Computed values

DFT (r2SCAN) gives the calcium–vacancy pair moving on the titanium sublattice in Ti$_{2}$CN in I4$_{1}$/amd, no. 141 (an ordered alloy) a Bader charge of Ca (at the transition state) of 1.28 e, a magnetic moment of Ca (at the transition state) of 0 μB, a relaxation volume (at the transition state) of 11.8 Å³, a shortest Ca-N distance (at the transition state) of 2.23 Å and a shortest Ca-C distance (at the transition state) of 2.29 Å.

DFT (r2SCAN) predicts that an extra Ca atom in amorphous La2O3 (charge +2, mean over cells) (remark: a learned potential made the glass) has a Bader charge of Ca (at the transition state of migration) of 1.52 e, a net spin moment (at the transition state of migration) of 0.0 μB, a distance from Ca to its nearest atom (at the transition state of migration) of 2.20 Å and a strain energy of the glass (at the transition state of migration) of 3.68 eV.

DFT (r2SCAN) gives the Ca$_{Ni}$ defect in NiSi$_{2}$ in Fm-3m, no. 225 a Bader charge of Ca of 1.18 e, a magnetic moment of Ca of 0 μB, a relaxation volume of 21.2 Å³, a shortest Ca-Si distance of 2.58 Å and a shortest Ca-Ni distance of 2.99 Å.

DFT (r2SCAN) gives calcium diffusion by exchange with a vacancy in Mo$_{2}$C in Pbcn, no. 60 (on Mo's site, paired with a vacancy of Mo, axes a < c < b) a Bader charge of Ca (in the lowest state) of 1.30 e, a magnetic moment of Ca (in the lowest state) of 0 μB, a relaxation volume (in the lowest state) of -0.5 Å³, a shortest Ca-C distance (in the lowest state) of 2.56 Å and a shortest Ca-Mo distance (in the lowest state) of 2.76 Å.